{"compound": "first transition state in the aqueous cleavage of the Ge-O bond of Ge(OH)3-OH by HF with H3O⁺", "system": "3 further explicit waters, etchant at 1 mol/L, its parts already together, associative path; at this point: Ge-F forms and 2 H transfers", "method": "ωB97M-V/SMD//B3LYP-D4", "Ge–O(leaving group) Wiberg bond index": 0.67, "net atomic charge of the germanium centre from intrinsic atomic orbitals [e]": 1.77, "IAO-derived partial atomic charge on the O being displaced [e]": -0.81, "Ge-F WBO (bond being formed)": 0.16}
{"compound": "the first transition state in the aqueous cleavage of the Ge-O bond of Ge(GeH3)2(OH)-OGeH3 (a cluster model of germanium's native oxide) by H2O2 (keeping its O-O bond)", "system": "3 further explicit waters, etchant at 1 mol/L, associative path; at this point: Ge-O forms and 2 H transfers", "method": "ωB97M-V/SMD//B3LYP-D4", "Ge–O(leaving group) Wiberg bond index": 0.65, "net atomic charge of the germanium centre from intrinsic atomic orbitals [e]": 0.87, "IAO-derived partial atomic charge on the O being displaced [e]": -0.88, "Ge-O WBO (bond being formed)": 0.34}
{"compound": "third intermediate in the aqueous cleavage of the Ge-O bond of Ge(OH)F2-OSiH3 (a cluster model of SiGe's oxide) by HF2⁻", "system": "3 further explicit waters, etchant at 1 mol/L, associative path; at this point: adduct", "method": "ωB97M-V/SMD//B3LYP-D4", "Ge–O(leaving group) Wiberg bond index": 0.39, "net atomic charge of the germanium centre from intrinsic atomic orbitals [e]": 1.84, "IAO-derived partial atomic charge on the O being displaced [e]": -0.84}
{"compound": "SiGe cluster model GeH(SiH3)2-OH at the intermediate stage of aqueous H3O⁺ acid hydrolysis of its Ge-O bond", "system": "3 further explicit waters, etchant at 1 mol/L, associative path; at this point: adduct", "method": "ωB97M-V/SMD//B3LYP-D4", "Ge–O(leaving group) Wiberg bond index": 0.15, "net atomic charge of the germanium centre from intrinsic atomic orbitals [e]": 0.44, "IAO-derived partial atomic charge on the O being displaced [e]": -0.74}